| formula | space group | case | functional | remark | result |
|---|---|---|---|---|---|
| monoclinic hafnia | No. 14 | (F_O–Y_Hf) defect complex, ground-state configuration in each charge state | DD-r2SCAN | not checked against measurements | minimum principal component of the elastic dipole tensor for q = 0 (positive = expansive) 5.6 eV; P2 (q = 0), elastic dipole tensor eigenvalue with P1 ≤ P2 ≤ P3 (positive for expansion) 8.9 eV; largest eigenvalue of the defect force-dipole tensor at charge 0 (positive when the defect expands the lattice) 12.8 eV |
| alpha-aluminum oxide | No. 167 | (Hf_Al–Mg_Al) defect complex, ground-state configuration in each charge state | DD-r2SCAN | the supercell may bias an open shell's anisotropy; not checked against measurements | minimum principal component of the elastic dipole tensor, charge state +1, Fermi level at the valence band maximum (positive for expansion) 24.3 eV; second-largest principal value of the elastic dipole tensor Pij at q = +1 with the Fermi level at the valence band edge (positive sign for expansion) 25.4 eV; P1 in the +1 charge state for EF = Ev (elastic dipole principal values ordered P1 ≥ P2 ≥ P3, positive for dilatation of the crystal) 29.7 eV |
| 3C-silicon carbide | - | (C_Si–V_Si) defect complex, ground-state configuration in each charge state | HSE06 | the spin is unsure; not checked against measurements | minimum principal component of the elastic dipole tensor for q = 0 (positive = expansive) -14.4 eV; P2 (q = 0), elastic dipole tensor eigenvalue with P1 ≤ P2 ≤ P3 (positive for expansion) -9.8 eV; largest eigenvalue of the defect force-dipole tensor at charge 0 (positive when the defect expands the lattice) -4.8 eV |